Computed values

When an O atom (bonded to 2 In and 2 Ga; 3.80 Å from the defect) at interstitial H (charge +1; as a hydroxyl; nearest metals Zn at 2.4 Å, Zn at 2.5 Å, Zn at 2.6 Å, Ga at 2.6 Å and In at 2.6 Å) in a-InGaZnO4 obtained at a quenching rate of 270 K ps⁻¹ is calculated with DFT-r2SCAN (remark: not checked against measurements; a learned potential made the glass; without the cell's charged background, about 0.2 eV higher per unit of positive charge; with the core hole its sign may differ), the initial-state O 1s binding-energy shift (relative to its element's mean in the defect-free film) is 0.61 eV and the initial-state O 1s binding-energy shift (relative to the same atom without the defect) is 0.06 eV.